Simulation summary

RuMgLaBaO6 [#216] was studied in HSE, where its calculated minimum direct band gap equals 2.42 eV.

Within HSE, Ga3AlP4 [P-43m] is found to have a lattice thermal conductivity along the most conductive direction at room temperature from the Boltzmann transport equation with HSE06 of 62.15 W/(m·K).

Within G0W0 with spin-orbit coupling, ZnNa2GeSe4 [#82] is found to have a calculated VBM–CBM gap of 3.21 eV.

ScMoB4 [P6/mmm] was studied in r²SCAN, where its bulk modulus B0 equals 252 GPa.

Within GGA-PBEsol, Ga2Mn6C [#123] is found to have a direction-averaged CLTE (PBEsol, full QHA, T = 300 K) of 8.8 ppm/K and a PBEsol share of the thermal expansion from γ > 0 modes offset by γ < 0 modes at room temperature of 10 %.

Within r2SCAN+U, the (1 1 0) facet of MnMgP2O7 [#5] is found to have a specific surface energy of 0.60 J m-2.

Within HSE, BaPo (barium polonide) [#225] is found to have a calculated VBM–CBM gap of 2.10 eV.

The (1 1 0) facet of CuAg2AsS4 [#82] was studied in r²SCAN, where its specific surface energy equals 0.41 J m-2.

Sn3Se4 [#166] was studied in anisotropic Eliashberg theory in PBEsol, where its Tc (aniso. Eliashberg) equals 1.5 K.

Within r²SCAN, the (0001) facet of Pd3Nb13 [#166] is found to have a specific surface energy of 2.45 J m-2.

Within r2SCAN+rVV10, MgBeSn2P4 [I-4] is found to have a BTE-calculated LTC along the a axis at room temperature using r2SCAN of 20.64 W/(m·K), a lattice thermal conductivity along the b axis at room temperature (BTE, r2SCAN) of 20.64 W/(m·K), a lattice thermal conductivity along the c axis at room temperature (BTE, r2SCAN) of 19.65 W/(m·K), a phonon MFP at 50% of cumulative κL at room temperature from the Boltzmann transport equation with r2SCAN of 271.8 nm, a directionally averaged lattice thermal conductivity κl at room temperature for a monoisotopic composition (Peierls–Boltzmann equation, r2SCAN) of 22.03 W/(m·K) and a four-phonon scattering fraction for heat-carrying modes at room temperature from the Boltzmann transport equation with r2SCAN of 6.0 %.

Within r²SCAN, AlPd2Y [#194] is found to have a ρ_calc of 7.30 g/cc, a decomposition energy (negative if stable) of -9 meV/atom, an E_coh of 4.94 eV/atom and a total DOS at the Fermi energy of 0.54 per eV per atom.

Within r2SCAN, from the optical spectrum, Y5Ge3 [P63/mcm] is found to have a plasma frequency ωp of the free electrons of 1.69 eV.

Within r²SCAN, Al8SiO14 [Pmc21] is found to have an average volume per atom of 11.3 A^3/atom.

Within r2SCAN+rVV10, CrAg6Cl12 [#148] (remark: the magnetic order is undecided) is found to have a magnetization M of 0.14 μ_B/atom.

AgScSeS [P3m1] was studied in DD-r2SCANH with spin-orbit coupling, where its calculated VBM–CBM gap equals 2.25 eV.

Er5GeS5 [C2/m] was studied in r²SCAN, where its ΔEf equals -2.15 eV/atom.

Within r2SCAN, from the optical spectrum, In2Ti6O [#12] is found to have a plasma frequency ωp of the free electrons of 1.73 eV.

Mg3BaGeN4 [#8] was studied in r2SCANh, where its static dielectric constant ε0 equals 15.2.

InMg2CuS4 [#121] was studied in HSE, where its calculated minimum direct band gap equals 2.47 eV, its ρ_calc equals 3.33 g/cc and its decomposition energy (negative if stable) equals 17 meV/atom.

Within r²SCAN, Ni5Co3 [#10] is found to have a highest magnetic moment on any atom of 2.02 μ_B, a magnetization of 1.26 T, a magnitude of the spin polarisation of the Fermi-level density of states of 69 % and an energy change from FM to the most stable non-FM ordering of 79 meV per magnetic atom.

In3SbTe2 (IST) [#71] was studied in the Boltzmann equation for a metal (r2SCAN, scaled by Ziman's formula, with PBEsol's spin-orbit correction), where its electron-phonon resistivity at 77 K in the Ziman approximation equals 3.88 μΩ-cm.

Within r²SCAN, Ga4As3P [#215] is found to have a r2SCAN Boltzmann-transport lattice thermal conductivity κl along the best-conducting direction at room temperature of 38.24 W/(m·K).

The (2 1 3) facet of HgCuAgGeTe4 [#82] was studied in r²SCAN, where its specific surface energy equals 0.33 J m-2.

Mn12Dy2P7 [#174] was studied in r²SCAN (remark: 4f moments left out), where its highest magnetic moment on any atom equals 3.73 μ_B, its magnetization equals 0.00 T, its magnitude of the spin polarisation of the Fermi-level density of states equals 0.00 % and its energy change from FM to the most stable non-FM ordering equals -81 meV per magnetic atom.

wolframite-type manganese molybdate was studied in HSE06, on the structure from r2SCAN+U, of the electrons alone, at long wavelengths, where its refractive index from the HSE06 hybrid functional equals 2.351 and its optical birefringence from the HSE06 hybrid functional equals 0.223. Experimentally, MnMoO4 (C2/m) has a refractive index of 2.11 (mean index, strongly birefringent).

NiGeO3 [#148] was studied in r2SCAN+U (remark: without LO-TO splitting), where its maximum zone-center phonon frequency (no LO-TO splitting) equals 707 cm-1.

Ga2HgAu2 [#194] was studied in r²SCAN, where its shear elastic modulus equals 9 GPa and its modulus of elasticity in tension equals 26 GPa.

Within r2SCANh, La3SbN2 [#59] is found to have a calculated minimum direct band gap of 0.47 eV, a ρ_calc of 6.38 g/cc and a decomposition energy (negative if stable) of 16 meV/atom.

SnNa4Ge2S6 [#5] was studied in HSE, where its calculated minimum direct band gap equals 2.87 eV, its calculated band-gap energy (incl. SOC) equals 2.68 eV, its ρ_calc equals 2.96 g/cc and its decomposition energy (negative if stable) equals 4 meV/atom. When SnNa4Ge2S6 (monoclinic) is measured, the band gap is 2.06 eV and the density is 3.054 g/cm³ (calculated from X-ray cell).

Within r²SCAN, the (1 2 0) facet of Ga3Rh2Ba [#63] is found to have a specific surface energy of 1.05 J m-2.

The (1 1 1) facet of NiNb4Ge [#97] (no spin) was studied in r²SCAN, where its work function Φ equals 4.02 eV.